1. a free-standing (001) film of 6 cation layers cut from monoclinic (P21/c) ZrO2, 2×1 cell, bare, doped with 1 Hf for Zr per 54 Å² cell, dopants in the outermost cation layer: LDA on r²SCAN+rVV10 geometries (remark: not checked against measurements) solution energy (taking up monoclinic HfO2 and giving off monoclinic ZrO2) 0.102 eV per Hf, change on doping in the vacuum-level step (face near the dopants minus far face) 0.04 eV